First-principles data

glassy 60.2Ta2O5-25Al2O3-14.8ZrO2 (mol%) by r2SCAN+rVV10 (remark: a learned potential made the glass; this method failed its lab check; its conductivities tend to be low) → AF thermal conductivity at 100 K 0.338 W m⁻¹ K⁻¹, AF thermal conductivity at 150 K 0.462 W m⁻¹ K⁻¹, AF thermal conductivity at 200 K 0.552 W m⁻¹ K⁻¹, AF thermal conductivity at 250 K 0.620 W m⁻¹ K⁻¹, AF thermal conductivity at 400 K 0.740 W m⁻¹ K⁻¹, AF thermal conductivity at 500 K 0.781 W m⁻¹ K⁻¹
glassy Zr16.67Si16.67O66.67, germanium on the silicon site by hybrid DFT (HSE06) (remark: this method failed its lab check; a learned potential made the glass) → site-to-site spread (1σ) of the (0/-1) transition level above the valence band maximum 0.20 eV, site-to-site spread (1σ) of the (-1/-2) transition level above the valence band maximum 0.35 eV, site-to-site spread (1σ) of the (0/-2) transition level above the valence band maximum 0.24 eV